DFT results

Task: estimate the PBEsol result for La8SnBi4Te3 in R-3m.
Answer: DOS within ~0.4 eV of EF 0.370 states/eV per atom